Computed values

rVV10 predicts that ZrW2S6 in C2/m has a density of states within about 0.2 eV of the Fermi energy of 0.304 states/eV per atom, a shear modulus (VRH average) of 23.17 GPa, a Hill-averaged Young's modulus of 59.42 GPa and a Poisson's ratio (Voigt–Reuss–Hill average) of 0.282. AM05 gives Al2Si2S3O3 in #1 (remark: doubtful) an electron effective mass of 0.56 m0. DFT-PBEsol predicts that tungsten(IV) oxide in #225 (at 5 GPa) has an elastic modulus C44 of 84.81 GPa and a Poisson's ratio (Voigt–Reuss–Hill average) of 0.446. WC gives AuGaS2 in #84 a calculated band gap of 2.74 eV.